Calculated properties

Crystal; Symmetry; Functional; Result
Cs2RbCu2Br6; No. 2; r²SCAN+U+rVV10; "mean Cs Bader volume 39.8 Å^3; mean Rb Bader volume 29.5 Å^3; mean Cu Bader volume 14.6 Å^3; mean Br Bader volume 41.0 Å^3"
Na4CdPt3O8; No. 12; DFT-r2SCAN; "mean Na Bader volume 8.1 Å^3; mean Cd Bader volume 15.8 Å^3; mean Pt Bader volume 15.2 Å^3; mean O Bader volume 12.7 Å^3"